When Bi$_{2}$O$_{6}$U [P-3m1] ((0001) in-plane biaxial strain of +1.5%) is calculated with TASK, the computed electronic band gap is 1.78 eV.

We ran M06-HF on Mg2Pb3Se3S2 [Imm2] and found that its computed electronic band gap is 5.67 eV.

When Au$_{3}$CrPt$_{4}$ [I4/mmm] (fixed CrPt$_{4}$Cu$_{3}$ cell) is calculated with PBEsol, the computed electronic band gap is 0.00 eV.

We ran LDA on CS$_{14}$ [R-3m] (external pressure of 4 GPa) and found that its computed electronic band gap is 2.20 eV.

When Ag$_{2}$MgSe$_{4}$Te [Imma] (Imma site ordering, fraction of unlike pairs = 62%) is calculated with HSE06, the computed electronic band gap is 0.00 eV.

We ran HSE06 on BiAs2ScSe2Te4 [Pm] and found that its computed electronic band gap is 0.75 eV.

We ran HSE12s on CdZrO3 [R-3] (on the lattice of NiZrO3) and found that its computed electronic band gap is 5.78 eV.

We ran r2SCAN on CeCuHf$_{2}$N$_{4}$ [Cmcm] ((001) in-plane biaxial strain of +0.8%) and found that its computed electronic band gap is 0.00 eV.